First-principles data

| formula | symmetry | case | theory | remark | result |
|---|---|---|---|---|---|
| monoclinic ZrO2 | P21/c | Ge on Zr's site next to interstitial O, in its lowest form at each charge | r2SCAN | not checked against measurements | min eig(P$_{ij}$), elastic dipole tensor, q = -2, E$_F$ − E$_{VBM}$ = 0 (positive for expansion) -6.4 eV; elastic dipole P$_{mid}$ (intermediate eigenvalue, positive for outward expansion of the crystal), charge -2, E$_F$ = VBM -4.4 eV; largest principal elastic dipole component, q = -2, Fermi level referenced to and set at the VBM (positive sign for lattice dilation) 14.8 eV |
| beta-Si$_3$N$_4$ | P6$_3$/m, no. 176 | Be interstitial defect ($\mathrm{Be_{i}}$), in the lowest-energy configuration along its migration path | PBEsol | a rival form or path lies close; not checked against measurements | min eig(P$_{ij}$), elastic dipole tensor, q = +2, E$_F$ − E$_{VBM}$ = 0 (positive for expansion) 2.8 eV; elastic dipole P$_{mid}$ (intermediate eigenvalue, positive for outward expansion of the crystal), charge +2, E$_F$ = VBM 9.1 eV; largest principal elastic dipole component, q = +2, Fermi level referenced to and set at the VBM (positive sign for lattice dilation) 9.7 eV |
| ZnTe | - | H interstitial defect neighboring a H interstitial defect ($\mathrm{H_{i}}$–$\mathrm{H_{i}}$), ground-state configuration in each charge state | DD-r²SCAN | not checked against measurements | minimum principal component of the elastic dipole tensor for q = 0 (positive = expansive) 1.8 eV; intermediate eigenvalue of the elastic dipole tensor in charge state 0 (positive for lattice expansion) 2.1 eV; maximum eigenvalue of the elastic dipole tensor P$_{ij}$ for q = 0 (positive = expansive) 2.1 eV |
| diamond cubic Si | Fd-3m | Ge on Si's site next to a vacancy of Si, in the lowest form on its migration path | PBEsol | a rival form or path lies close; the same calculation in r2SCAN missed its lab check | minimum principal component of the elastic dipole tensor for q = 0 (positive = expansive) -19.6 eV; intermediate eigenvalue of the elastic dipole tensor in charge state 0 (positive for lattice expansion) -19.0 eV; maximum eigenvalue of the elastic dipole tensor P$_{ij}$ for q = 0 (positive = expansive) -2.1 eV |
| α-Al$_2$O$_3$ | R$\bar{3}$c, no. 167 | vacant O site ($\mathrm{Va_{O}}$), ground-state configuration in each charge state | HSE06 | not checked against measurements | minimum principal component of the elastic dipole tensor for q = 0 (positive = expansive) -3.6 eV; intermediate eigenvalue of the elastic dipole tensor in charge state 0 (positive for lattice expansion) -1.2 eV; maximum eigenvalue of the elastic dipole tensor P$_{ij}$ for q = 0 (positive = expansive) -0.4 eV |
| alpha-MoSi$_2$ | - | vacant Si site ($\mathrm{Va_{Si}}$) | PBEsol | not checked against measurements | lowest eigenvalue of the elastic dipole tensor (positive for lattice expansion) -10.7 eV; intermediate principal elastic dipole component (sign convention: positive = expansive) -10.7 eV; highest principal component of the elastic dipole tensor, P$_{max}$ (positive for expansion of the host) 10.8 eV |
| cubic BAs | F-43m | interstitial H, in the lowest form on its migration path | r2SCAN | not checked against measurements | min eig(P$_{ij}$), elastic dipole tensor, q = -1, E$_F$ − E$_{VBM}$ = 0 (positive for expansion) 3.5 eV; elastic dipole P$_{mid}$ (intermediate eigenvalue, positive for outward expansion of the crystal), charge -1, E$_F$ = VBM 3.5 eV; largest principal elastic dipole component, q = -1, Fermi level referenced to and set at the VBM (positive sign for lattice dilation) 10.4 eV |
| rhombohedral LaAlO3 | R-3c | N on O's site next to a vacancy of O, in the lowest form on its migration path | HSE06 | rough, as the host's stress is far from linear; a rival form or path lies close; not checked against measurements | min eig(P$_{ij}$), elastic dipole tensor, q = +1, E$_F$ − E$_{VBM}$ = 0 (positive for expansion) -1.8 eV; elastic dipole P$_{mid}$ (intermediate eigenvalue, positive for outward expansion of the crystal), charge +1, E$_F$ = VBM 2.8 eV; largest principal elastic dipole component, q = +1, Fermi level referenced to and set at the VBM (positive sign for lattice dilation) 4.9 eV |
| AlN | - | vacant N site neighboring an As dopant on a N site ($\mathrm{Va_{N}}$–$\mathrm{As_{N}}$), in the lowest-energy configuration along its migration path | PBEsol | a rival form or path lies close; not checked against measurements | min eig(P$_{ij}$), elastic dipole tensor, q = +1, E$_F$ − E$_{VBM}$ = 0 (positive for expansion) 16.6 eV; elastic dipole P$_{mid}$ (intermediate eigenvalue, positive for outward expansion of the crystal), charge +1, E$_F$ = VBM 17.7 eV; largest principal elastic dipole component, q = +1, Fermi level referenced to and set at the VBM (positive sign for lattice dilation) 23.4 eV |
| zinc-blende SiC | - | vacant C site neighboring a N dopant on a C site ($\mathrm{Va_{C}}$–$\mathrm{N_{C}}$), ground-state configuration in each charge state | DD-r²SCAN | not checked against measurements | min eig(P$_{ij}$), elastic dipole tensor, q = +1, E$_F$ − E$_{VBM}$ = 0 (positive for expansion) -16.0 eV; elastic dipole P$_{mid}$ (intermediate eigenvalue, positive for outward expansion of the crystal), charge +1, E$_F$ = VBM -14.0 eV; largest principal elastic dipole component, q = +1, Fermi level referenced to and set at the VBM (positive sign for lattice dilation) 8.3 eV |
| monoclinic HfO$_2$ | P2$_1$/c, no. 14 | Li interstitial defect neighboring a C dopant on an O site ($\mathrm{Li_{i}}$–$\mathrm{C_{O}}$), ground-state configuration in each charge state | HSE06 | the supercell may bias an open shell's anisotropy; not checked against measurements | minimum principal component of the elastic dipole tensor for q = 0 (positive = expansive) 3.9 eV; intermediate eigenvalue of the elastic dipole tensor in charge state 0 (positive for lattice expansion) 6.1 eV; maximum eigenvalue of the elastic dipole tensor P$_{ij}$ for q = 0 (positive = expansive) 15.8 eV |
| orthorhombic Si$_2$N$_2$O | Cmc2$_1$, no. 36 | H interstitial defect neighboring an O-on-N antisite ($\mathrm{H_{i}}$–$\mathrm{O_{N}}$), ground-state configuration in each charge state | HSE06 | not checked against measurements | minimum principal component of the elastic dipole tensor for q = 0 (positive = expansive) -3.5 eV; intermediate eigenvalue of the elastic dipole tensor in charge state 0 (positive for lattice expansion) 1.4 eV; maximum eigenvalue of the elastic dipole tensor P$_{ij}$ for q = 0 (positive = expansive) 11.7 eV |
| zinc-blende SiGe | - | Sb dopant on a Si site neighboring a P dopant on a Ge site ($\mathrm{Sb_{Si}}$–$\mathrm{P_{Ge}}$), chemically ordered alloy, most stable configuration at every charge state | r2SCAN | not checked against measurements | min eig(P$_{ij}$), elastic dipole tensor, q = +1, E$_F$ − E$_{VBM}$ = 0 (positive for expansion) 2.8 eV; elastic dipole P$_{mid}$ (intermediate eigenvalue, positive for outward expansion of the crystal), charge +1, E$_F$ = VBM 2.8 eV; largest principal elastic dipole component, q = +1, Fermi level referenced to and set at the VBM (positive sign for lattice dilation) 11.2 eV |
| MgO | - | Nb dopant on a Mg site ($\mathrm{Nb_{Mg}}$), ground-state configuration in each charge state | DD-r²SCAN | the supercell may bias an open shell's anisotropy; not checked against measurements | min eig(P$_{ij}$), elastic dipole tensor, q = +2, E$_F$ − E$_{VBM}$ = 0 (positive for expansion) 7.8 eV; elastic dipole P$_{mid}$ (intermediate eigenvalue, positive for outward expansion of the crystal), charge +2, E$_F$ = VBM 9.9 eV; largest principal elastic dipole component, q = +2, Fermi level referenced to and set at the VBM (positive sign for lattice dilation) 9.9 eV |
| α-quartz SiO2 | P3221 | As on Si's site next to interstitial O, in its lowest form at each charge | HSE06 | not checked against measurements | min eig(P$_{ij}$), elastic dipole tensor, q = +1, E$_F$ − E$_{VBM}$ = 0 (positive for expansion) -3.3 eV; elastic dipole P$_{mid}$ (intermediate eigenvalue, positive for outward expansion of the crystal), charge +1, E$_F$ = VBM -1.2 eV; largest principal elastic dipole component, q = +1, Fermi level referenced to and set at the VBM (positive sign for lattice dilation) 11.0 eV |
| cubic Sc$_2$O$_3$ | Ia$\bar{3}$, no. 206 | vacant O site neighboring a N dopant on an O site ($\mathrm{Va_{O}}$–$\mathrm{N_{O}}$), in the lowest-energy configuration along its migration path | PBEsol | a rival form or path lies close; not checked against measurements | min eig(P$_{ij}$), elastic dipole tensor, q = +1, E$_F$ − E$_{VBM}$ = 0 (positive for expansion) 0.1 eV; elastic dipole P$_{mid}$ (intermediate eigenvalue, positive for outward expansion of the crystal), charge +1, E$_F$ = VBM 5.7 eV; largest principal elastic dipole component, q = +1, Fermi level referenced to and set at the VBM (positive sign for lattice dilation) 6.5 eV |